Simulation summary

rhombohedral Al₂NP(11-20) (R3m) (d_slab = 7.0 Å) was studied in GGA-PBEsol, where its E_vac − E_VBM equals 5.31 eV.

Within MACE-MPA-0 (machine-learned potential), trigonal HfSeTe (P3m1) (remark: doubtful: it includes the strain energy of another functional's geometry) is found to have an enthalpy of formation of -1.08 eV per atom.

Within DFT-LDA, the (110) surface of Pb4SnSe5 (I4/mmm) (12.1 Å film) is found to have an E_vac − E_CBM of 3.93 eV.

trigonal ZnSiN₂(11-20) (P3m1) (d_slab = 7.7 Å) was studied in PET-MAD-S 1.6 (machine-learned potential), where its E_surf equals 1.22 J m⁻².

Within PBE+D3(BJ), rhombohedral ordered Mg₀.₄Zn₀.₆S(11-20) (R3m) (d_slab = 7.7 Å) (remark: doubtful: it includes the strain energy of another functional's geometry) is found to have an E_surf of 0.68 J m⁻².

A Ta atom occupying a Mo lattice site in a sheet of MoS₂ (on 1 of 12 sublattice sites) was studied in HSE, where its E_vac − E_CBM equals 5.92 eV.

A (111)-oriented film of In (≈10-Å-thick layer) was studied in DFT-LDA (remark: doubtful), where its density of states N(E) averaged over approximately EF ± 0.2 eV equals 0.369 states/eV per atom.

Within GGA-PBE, a Bi atom occupying a S lattice site in rhombohedral ordered Li₂S₀.₅Se₀.₅ (R-3m) (on 1 of 4 sublattice sites) (remark: doubtful) is found to have a computed widest DOS gap near the Fermi level EF of 1.026 eV.

ilmenite-type KSbO₃(10-11) (d_slab = 13.6 Å) was studied in PBEsol+D3, where its E_vac − E_VBM equals 4.42 eV.

Within GGA-PBE, a neutral Nb vacancy in a sheet of NbO₂ (+1% in-plane biaxial strain, 36-atom supercell) is found to have a separation of the outermost nuclei along the surface normal of 3.781 angstrom, an average nearest-neighbor outward relaxation at the defect site of 0.431 angstrom and a max. displacement of host atoms of 1.290 angstrom.

In6TeSSe4 (Cm) was studied in PBE+D3(BJ), where its a-axis length equals 11.85 angstrom, its b lattice parameter equals 4.145 angstrom, its c-axis length equals 13.68 angstrom, its ρ equals 6.148 g/cm³, its nearest-neighbor distance averaged over all atoms equals 2.679 angstrom and its conventional unit cell angle β equals 110.5 deg.

Within r²SCAN, CaZn5 (P6/mmm) is found to have a volume per atom of 17.1 A^3/atom.

monoclinic PdPt₂Ni₃Ge₂Si (Pm) was studied in RPBE, where its volume per atom equals 14.1 A^3/atom.

Within PW91, tetragonal SeS(0 0 1) (P4/mmm) (d_slab = 16.5 Å) is found to have a computed band gap of 0.00 eV.

Within r²SCAN, a Hf atom occupying a Ti lattice site (site 3 of 5) in tetragonal Ti₅RuAl₁₀ (P4mm) (Hf doping level: 10%) is found to have a density of states N(E) averaged over approximately EF ± 0.4 eV of 0.479 states/eV per atom.

Within r²SCAN, orthorhombic ordered W₀.₆Mo₀.₄(0 1 0) (Fmmm) (d_slab = 6.7 Å) is found to have a nearest-neighbor distance averaged over all atoms of 2.678 angstrom, a distance between the top and bottom atomic planes of the slab of 4.338 angstrom and a separation of the closest pair of atoms of 2.672 angstrom.